DFT results

At the r2SCAN meta-GGA level, tetragonal rubidium manganese hydride (Rb3MnH5) [I4/mcm, No. 140] shows a magnetic moment of 0.00 μB per atom.
According to r2SCAN meta-GGA, a (015) slab of NbPt$_{2}$ [Immm] has a work function of 4.89 eV.